## orthorhombic TaTi<sub>3</sub>CN (Imm2)
HSEsol+SOC results
calculated bandgap energy: 0.00 eV

## tetragonal Sc<sub>2</sub>NiAl (P4/mmm)
AM05 results
calculated bandgap energy: 0.00 eV

## rhombohedral Pd<sub>2</sub>CuSn<sub>4</sub> (R-3m), +5.4% shear, axes [0001] and [1-100]
HSEsol results
calculated bandgap energy: 0.00 eV

## orthorhombic AgCuAl<sub>2</sub> (Pmm2), in the AgCuZn<sub>2</sub> lattice
BEEF-vdW results
calculated bandgap energy: 0.00 eV

## tetragonal La<sub>4</sub>Ti<sub>2</sub>MgZnN<sub>2</sub> (I4/mmm)
HISS results
calculated bandgap energy: 0.00 eV

## monoclinic MgCdHg<sub>2</sub>S<sub>4</sub> (Cm)
HISS results
calculated bandgap energy: 1.87 eV

## zincblende beryllium selenide (F-43m)
DD-PBE0 results
calculated bandgap energy: 3.64 eV
experiment: band gap = 4.3 eV (adamantine, 300 K)

## B2 PdAl (Pm-3m), under biaxial strain of -1.2% in the (001) plane
HISS results
calculated bandgap energy: 0.00 eV